At the r²SCAN level, Ru7Nb3O20 (P2/c, no. 13) shows a density of 6.70 g/cm³, an energy above competing phases of 49 meV/atom, a cohesive energy of 5.71 eV/atom and a states at Fermi level of 0.24 per eV per atom.
According to r²SCAN, VNiSi (P-62m, no. 189) has a density of 6.25 g/cm³, an energy above competing phases of -57 meV/atom, a cohesive energy of 5.27 eV/atom and a states at Fermi level of 0.11 per eV per atom.
At the r²SCAN level, Sr3In (Fm-3m) shows a density of 3.92 g/cm³, an energy above competing phases of 157 meV/atom, a cohesive energy of 2.13 eV/atom and a states at Fermi level of 0.68 per eV per atom.
At the r²SCAN level, Lu2Hf2O7 (C2/m, no. 12) shows a density of 7.92 g/cm³, an energy above competing phases of 129 meV/atom and a cohesive energy of 7.47 eV/atom. In experiments on Lu2Hf2O7 (disordered fluorite, Fm-3m), the density is 9.4 g/cm³ (approximate value).
According to r²SCAN, SrAl2O4 (Fd-3m) has a density of 4.21 g/cm³, an energy above competing phases of 326 meV/atom and a cohesive energy of 5.90 eV/atom.
At the vdW-DF-cx level, WAsS (R-3m, no. 166) shows a density of 8.80 g/cm³ and an energy above competing phases of 134 meV/atom.
According to r2SCAN+rVV10, KH2S3 (P1, no. 1) has a density of 1.73 g/cm³, an energy above competing phases of 38 meV/atom and a cohesive energy of 2.94 eV/atom.
At the r²SCAN level, W2Cu (I4/mcm, no. 140) shows a density of 16.59 g/cm³, a cohesive energy of 6.21 eV/atom and a states at Fermi level of 0.82 per eV per atom.
According to r²SCAN, Ca4SiTe2 (I-42d, no. 122) has a density of 3.61 g/cm³, an energy above competing phases of 58 meV/atom and a cohesive energy of 3.78 eV/atom.
According to r²SCAN, GaAlO3 (P2_1/m, no. 11) has a density of 4.83 g/cm³, an energy above competing phases of 19 meV/atom and a cohesive energy of 5.67 eV/atom.
According to r²SCAN, Ni15Au6Si (P3) has a density of 12.52 g/cm³, an energy above competing phases of 84 meV/atom, a cohesive energy of 4.31 eV/atom and a states at Fermi level of 0.80 per eV per atom.
At the r2SCAN+rVV10 level, Ba2PbMoO6 (P2_1/c, no. 14) shows a density of 7.04 g/cm³, an energy above competing phases of 73 meV/atom and a cohesive energy of 5.53 eV/atom.
According to r²SCAN, CsNb6W3Si18N36 (P-6m2, no. 187) has a density of 4.28 g/cm³, an energy above competing phases of 57 meV/atom, a cohesive energy of 6.14 eV/atom and a states at Fermi level of 0.11 per eV per atom.
According to r²SCAN, V18Si18As17Te (Cmm2, no. 35) has a density of 6.04 g/cm³, an energy above competing phases of 31 meV/atom, a cohesive energy of 4.49 eV/atom and a states at Fermi level of 0.18 per eV per atom.
According to LDA, CoNi4Zn4Ge2 (Immm, no. 71) has a density of 8.88 g/cm³, an energy above competing phases of 52 meV/atom and a states at Fermi level of 0.50 per eV per atom.
According to r²SCAN, Ni9RuCu2 (P-3m1, no. 164) has a density of 9.53 g/cm³, an energy above competing phases of 58 meV/atom, a cohesive energy of 4.60 eV/atom and a states at Fermi level of 0.78 per eV per atom.
At the r2SCAN+rVV10 level, GdBi30CrSe40S8 (P1, no. 1) shows a density of 6.95 g/cm³, an energy above competing phases of 104 meV/atom and a cohesive energy of 3.13 eV/atom.
According to GGA-PBEsol, Pd3Te2 (Cmcm, no. 63) has a density of 9.95 g/cm³, an energy above competing phases of 39 meV/atom and a states at Fermi level of 0.55 per eV per atom. When it is measured, the density is 9.87 g/cm³ (Rh3Te2 type, X-ray density, X-ray diffraction).
According to r2SCAN+rVV10, Hf3GaGe4Te (I-4m2, no. 119) has a density of 9.95 g/cm³, an energy above competing phases of 21 meV/atom, a cohesive energy of 5.25 eV/atom and a states at Fermi level of 0.27 per eV per atom.
According to r2SCAN+rVV10, Mg3Sn2B4 (P-3m1) has a density of 4.54 g/cm³, an energy above competing phases of 103 meV/atom, a cohesive energy of 4.26 eV/atom and a states at Fermi level of 0.28 per eV per atom.
At the r2SCAN+rVV10 level, KPt2B (P4/mmm) shows a density of 8.43 g/cm³, a cohesive energy of 5.09 eV/atom and a states at Fermi level of 0.277 per eV per atom.
According to r2SCAN+rVV10, In6As2Se5S (Cm, no. 8) has a density of 5.34 g/cm³, an energy above competing phases of 9 meV/atom and a cohesive energy of 3.34 eV/atom.
According to r²SCAN, Pt7ZnGa4 (P4mm, no. 99) has a density of 16.07 g/cm³, an energy above competing phases of 99 meV/atom, a cohesive energy of 4.92 eV/atom and a states at Fermi level of 0.27 per eV per atom.
At the r²SCAN level, Hf4Zr2Sn3N4 (P-6m2) (no spin) shows a density of 10.48 g/cm³, a cohesive energy of 6.30 eV/atom and a states at Fermi level of 0.237 per eV per atom.